Computed values

Calculations on LiS8 (Cm) with DFT (PBEsol) yield an electronic DOS in a window of about ±0.2 eV centered on the Fermi energy of 0.195 states/eV per atom.
Calculations on Pb3CdS2Se2 (R3m) (-0.75% biaxial strain in the (11-20) plane) with r2SCAN meta-GGA yield a calculated band gap of 0.84 eV.
Calculations on C17H10N5O8Te4 (P-1) with rVV10 yield a crystal density of 2.719 g cm⁻³, an average nearest-neighbor distance of 1.271 Å, a unit-cell edge length a of 9.244 Å, a lattice parameter b of 11.33 Å, a lattice constant c of 12.20 Å and a mean Te-site bond distance (CN = 2) of 2.103 Å.
With DFT (PBEsol), we obtain for Ta3Pt2Ni (P2_1/m) a lowest q = 0 optical phonon frequency ν_opt (minus sign if imaginary) of 48.61 cm-1.
With DFT (PBEsol), we obtain for Ge7S3SeTe3 (R3m) a mean atomic volume of 22.4 Å³/atom.
With r2SCAN+D3(BJ)-ATM, we obtain for Sc2SbTe (Pmmn) a formation enthalpy of -1.31 eV per atom.
Calculations on Fe4Pd4Ni5 (I4/m) with DFT (PBEsol) yield an electronic DOS in a window of about ±0.4 eV centered on the Fermi energy of 0.843 states/eV per atom, a spin polarization near the Fermi level of -61.22 % and a highest spin moment of any atom of 2.962 μ_B.
With r2SCAN meta-GGA, we obtain for BeZnPb2As4 (Ama2) a crystal density of 6.555 g cm⁻³, an average nearest-neighbor distance of 2.406 Å, a unit-cell edge length a of 8.227 Å, a lattice parameter b of 8.245 Å and a lattice constant c of 11.78 Å.
With SCAN+rVV10, we obtain for Sr3Hf2S7 (I4/mmm) (on the lattice of Ba3Hf2S7) a hole effective mass (harmonic mean over directions) of 0.793 m_0.
With rev-vdW-DF2, we obtain for PbCd3Se2S2 (P1) (P1 order with 68% unlike pairs) (remark: doubtful: it includes the strain energy of another functional's geometry) an energy relative to the Cm ordering with 64% unlike pairs of 3.143 meV/atom.
With DFT-LDA, we obtain for C8H7ClO2Ru (P-1) (remark: doubtful) a CBM effective mass of 2.86 m_0.
With PET-OMAD-S (machine-learned potential), we obtain for Pd5Al (Pmmn) a Hill-averaged shear modulus GH of 47.33 GPa, a modulus of elasticity (Hill average) of 130.7 GPa, a Poisson's ratio (Voigt–Reuss–Hill average) of 0.380, an aggregate compressional wave velocity VP of 4.762 km/s, an aggregate shear-wave velocity VS of 2.093 km/s and a Debye temperature (elastic) of 289.7 K.
With r2SCAN+D3(BJ), we obtain for Hf4ZrS8Te2 (C2/m) (at 0.5 GPa) a mean atomic volume of 24.2 Å³/atom.
Calculations on Ni2In-type strontium fluoride with HSE06+BSE yield a reflectivity at 589 nm of 5.777 %, a refractive index n (λ = 589 nm) of 1.633, a refractive index n (λ = 193 nm) of 1.956 and an extinction coefficient k at 193 nm of 0.000. Experiment gives SrF2 (Fm-3m) a refractive index of 1.429 (at 2000 nm).
Calculations on tin sesquiselenide (R-3m) with r2SCAN+rVV10 yield an electronic DOS in a window of about ±0.2 eV centered on the Fermi energy of 0.153 states/eV per atom, a Hill-averaged shear modulus GH of 17.68 GPa, a modulus of elasticity (Hill average) of 44.63 GPa, an elastic tensor component C11 of 92.82 GPa, an elastic tensor component C12 of 33.36 GPa and an elastic tensor component C13 of 13.18 GPa.
With DFT (PBEsol), we obtain for dizirconium silicide (I4/mmm) an electronic DOS in a window of about ±0.2 eV centered on the Fermi energy of 0.563 states/eV per atom and a relative energy E_rel (reference: I4/mcm structure) of 84.71 meV/atom.